DFT results

amorphous In-Ga-Zn oxide (In:Ga:Zn = 1:3:2), Ga atom (bonded to 4 O; 3.43 Å from the defect) at an O vacancy (charge +2; the missing O was bonded to 1 In, 1 Ga and 1 Zn; nearest metals Zn at 2.4 Å, In at 2.9 Å, Ga at 3.2 Å, Ga at 3.3 Å and Ga at 3.4 Å)
functional: HSE06 on r2SCAN geometries
remark: such values missed their lab check; a learned potential made the glass
quadrupole coupling C_Q of ⁷¹Ga: -14.1 MHz